Calculated properties

We ran phonons alone in PBEsol, at 300 K on rhombohedral Hf4CN3 (R-3m) and found that its electron mean free path at 300 K is 7.4 nm. We ran r2SCAN meta-GGA on trigonal Al2Ni4Ti3 (P-3m1) and found that its root-mean-square Fermi speed ⟨v_F²⟩^(1/2) is 1.68 10⁵ m/s, its ħω_p,a is 2.28 eV, its plasma frequency along the b axis is 2.28 eV and its plasma frequency for light polarized along c is 2.31 eV. We ran r2SCANh on Ba3Sc2WO9 (P-3m1) and found that its formation energy from the elements is -3.33 eV atom⁻¹. When K2NiF4-type AlNdCaO4 (I4mm) is calculated with r2SCAN+U (remark: 4f moments left out), the net spin moment is 0.00 μ_B/atom.